Simulation summary

(101) face of α-cristobalite (SiO₂) bearing 4.9 single silanols (≡Si–OH) per square nanometre, reaction Ga-O-H* + Ti(OMe)4 → Ga-O-Ti(OMe)3* + MeOH (next cycle's ligand exchange; following O-H* + GaMe3 → O-GaMe2* + CH4 and then O-GaMe2* + H2O → O-GaMe(OH)* + CH4 and then O-GaMe(OH)* + H2O → O-Ga(OH)2* + CH4; the grafted Ga is bonded to one O and one OH of the surface), A_cell = 1.63 nm² by HSE06-D3(BJ)//r2SCAN+rVV10 (remark: the reference surface relaxed to a lower form; the starting fragment isn't quite the equation's) -> lowest unoccupied level of the slab (after the step, with any gaseous product gone, relative to vacuum) -1.78 eV